Simulation summary

crystal & space group & case & functional & remark & result \\
\hline
ordered Fe2Ga0.5Al2.5 & P4/mmm & - & r²SCAN & - & density of states within about 0.2 eV of the Fermi level 0.680 states/eV per atom; spin polarisation near the Fermi level -52.79 %; largest spin moment on one atom 1.696 μB \\
AsCaZn (010) surface & C2/m & 10.5 Å thick film & TM & doubtful: it includes the strain energy of another functional's geometry & surface energy 0.81 J/m2 \\
InLa2Rh2 & P4/mbm & Y-on-La substitution, substituted fraction x = 1/12 & SOGGA & - & density of states within about 0.4 eV of the Fermi level 0.671 states/eV per atom \\
O3SnZn (010) surface & Pnc2 & 15.6 Å thick film & HISS & - & electron affinity 3.95 eV \\